Computed values

Calculations on Zn_i near the amorphous SiO2/amorphous InGaZnO4 interface, model 2 (0.7 Å into the amorphous SiO2 from interface 1, bonded to 4 O at charge +2, bonded to 4 O at charge 0) with HISS (remark: one site in one model; shallow levels aren't counted; includes a wider rearrangement of the stack) yield a stable charge state at the VBM of amorphous InGaZnO4 of 2 e and a stable defect charge for the Fermi level at the bottom of the conduction band of amorphous InGaZnO4 of 0.00 e.